Simulation summary

monoclinic ZrO2 [P21/c], Fe on Zr's site, net spin 6 μB at charge +2 and 5 μB at charge +1 by r²SCAN (remark: the spin is unsure; one charge would lose its carrier to a band; the host also self-traps holes; from an extrapolated curve; such barriers missed their lab check, and real ones can be far lower) -> classical capture barrier from the configuration-coordinate curves (hole capture at charge +1) 0.28 eV, Marcus capture barrier (hole capture at charge +1) 0.27 eV
a-GaZnO (Ga:Zn = 1:2), Zn atom (bonded to 4 O; 3.77 Å from the defect) at an O vacancy (charge 0; the missing O was bonded to 3 Ga; nearest metals Ga at 1.4 Å, Ga at 1.7 Å, Ga at 2.4 Å, Zn at 3.4 Å and Zn at 3.7 Å) by r²SCAN (remark: not checked against measurements; a learned potential made the glass; includes a lasting rearrangement of the glass; with the core hole its sign may differ) -> initial-state Zn 1s binding-energy shift (relative to its element's mean in the defect-free film) -0.31 eV, initial-state Zn 1s binding-energy shift (relative to the same atom without the defect) -0.04 eV
4H-silicon carbide, F-Be pair (F$_\text{C}$–Be$_\text{Si}$), 4H polytype, charge 0, spin 1/2, on the hexagonal site of Si and the quasi-cubic site of C, about C1 symmetry, nucleus: Si with 4 C at 1.88 to 1.89 Å, 2.91 Å from the atom with the most spin by PBEsol on HSE06 geometries (remark: this charge is never the stable one) -> net spin on the atom (in its Voronoi cell) 0.023 electrons
cobalt [P6$_{3}$/mmc], (3-1-20)-oriented surface, miscut from (10-10), no reconstruction, short first interlayer spacing on the terrace, lowest-energy step-edge termination (PBEsol), minimum coordination number 7 at Co by RPBE on rescaled PBEsol geometries (remark: not checked against measurements) -> surface energy 2.2 J/m2; vs measured: Co (Fm-3m): mean surface energy 2.282 J/m² (high temperature, near melting point)